Simulation summary

InGaSb2 (space group P3m1), 2 + 2 superlattice
functional: PBEsol+D3(BJ)
remark: doubtful: it includes the strain energy of another functional's geometry
formation energy: 0.0 eV per atom

trigonal ordered Cs₀.₅K₀.₅SnP (space group No. 156), superlattice with 1/1 periodicity
functional: DFT-LDA
electron effective mass: 0.15 electron masses

tetragonal ordered MgSe₀.₅S₀.₅ (space group No. 129), superlattice with 4/4 periodicity
functional: DFT (PBEsol)
volume: 19 Å³ per atom

monoclinic ordered Mg₀.₂₅Cd₀.₂₅Zn₀.₅O (space group No. 6), superlattice with 2/2 periodicity
functional: DFT (PBEsol)
mean distance from Cd to its 4 nearest neighbours: 2.175 Å
mean distance from Mg to its 4 nearest neighbours: 1.999 Å

GeBrI, sheet, two layers, turned 180°, I over Br
functional: DFT-LDA
remark: doubtful
electron affinity: 4.9 eV

triclinic Sr₂SeSO₆ (space group No. 2), superlattice with 2/2 periodicity
functional: DFT (PBEsol)
formation energy: -2.1 eV per atom

RuPtNi2Ge4 (space group Pm)
functional: DFT (PBEsol)
density of states within about 0.4 eV of the Fermi level: 0.351 states/eV per atom

InAlGaN2Sb (space group Cm), 2 + 2 superlattice
functional: DFT (PBEsol)
formation energy: -0.4 eV per atom